First-principles data

Task: estimate the LAK result for TiRu2AgAl2 [Cmmm] (remark: doubtful: it includes the strain energy of another functional's geometry).
Answer: formation energy -0.46 eV per atom

Task: estimate the WC result for PbNbP2O8 [C2/m].
Answer: formation energy -2.16 eV per atom

Task: estimate the DFT-r2SCAN result for MgP2O6 [P-31m].
Answer: formation energy -2.40 eV per atom

Q: What does DFT-r2SCAN give for MnRu2As [Fm-3m]?
A: The formation energy is -0.23 eV per atom.

Task: estimate the DFT (LDA) result for CaZnSbH [R-3m] (remark: doubtful: it includes the strain energy of another functional's geometry).
Answer: formation energy -0.59 eV per atom

Task: estimate the DFT-r2SCAN result for LaBiO2Te [I4mm].
Answer: formation energy -2.11 eV per atom

Task: estimate the DFT-r2SCAN result for Mo3Ir [Pm-3n].
Answer: formation energy -0.10 eV per atom

Q: What does DFT-HSE06 give for ordered Si0.375Ge0.625 [Pmm2]?
A: The formation energy is 0.01 eV per atom.

Q: What does r2SCAN+D3(BJ)-ATM give for LaSeO [Cmce]?
A: The formation energy is -2.87 eV per atom.

Q: What does RPA@r2SCAN give for V4Rh [C2/m]?
A: The formation energy is -0.22 eV per atom.

Q: What does DFT-PBEsol give for Al3NP2 [C222]?
A: The formation energy is -0.68 eV per atom.

Q: What does LAK give for Rb5NaO2Te [P4/mmm] (remark: doubtful: it includes the strain energy of another functional's geometry)?
A: The formation energy is -1.17 eV per atom.